DFT results

[r2SCAN+U] Li6NiFe(CO3)2(PO4)2 (Pm): m*_DOS (electrons) = 18 mₑ, electron effective density of states (Nc) at 300 K = 1.9e+21 cm⁻³, energy separation to the next conduction band of the same spin = 0.33 eV, hole eff. mass = 8.8 mₑ, m*_DOS,h = 9.3 mₑ, effective density of states in the valence band at 300 K = 7.1e+20 cm⁻³
[DFT-r2SCAN] perovskite praseodymium gallate: formation energy from the elements = -2.90 eV per atom